DFT results

RbTi5O4Te2 (space group P4/mmm) by PBEsol => density ρ 5.20 g/cm^3, energy relative to competing phases 22 meV/atom, DOS at the Fermi level 0.52 per eV per atom
Sc2Hf3N6 (space group C2/m), neutral missing N atom by r²SCAN => net moment change per monovacancy (ΔM_vac) 0.00 μB
Sr8Sb5Br (space group I-4) by r2SCAN+rVV10 => net magnetization 0.00 μ_B/atom
Li3Ba4CuP4 (space group P63/mmc), gap: HSE06, wavelength: 589, thickness: 500 by r2SCAN+rVV10 => calculated Kane energy at the minimum direct band gap 0.21 eV
Zr4CAs (space group Cmc21), (023) surface by r²SCAN => surface energy γ 1.63 J/m2
Cd4Ta2O9 (space group P-3c1) by r²SCAN => volume 13.1 Å3/atom
Ga2BiSb (space group I-42d) by r2SCAN+rVV10 => net magnetization 0.00 μ_B/atom
Li16Zn8Al16Se39 (space group P1) by HSE06 => calculated smallest direct band-gap energy Eg,dir 3.22 eV, calculated Eg (with SOC) 3.18 eV
rhombohedral CsGeBr3(11-20) surface, against: TiO2 by r2SCAN+rVV10 (remark: about 0.3 eV less on a face of like energy) => ionisation energy I at the semilocal level 4.90 eV, CBM depth below vacuum (semi-local functional) 3.82 eV
Sc2CI2 (space group P-3m1), (01-11) surface by r2SCAN+rVV10 => surface energy γ 0.30 J/m2
Mg3W4Se8Br6 (space group P312) by r2SCAN+rVV10 => net magnetization 0.00 μ_B/atom
zinc-blende CdSe(110) surface by r2SCAN+rVV10 => CBM depth below vacuum (semi-local functional) 4.86 eV, ionisation energy I at the semilocal level 5.94 eV; vs lab value: CdSe (hexagonal, P63mc): electron affinity = 4.95 eV; CdSe (wurtzite, P63mc): ionisation energy = 6.62 eV ((110) face, photothreshold)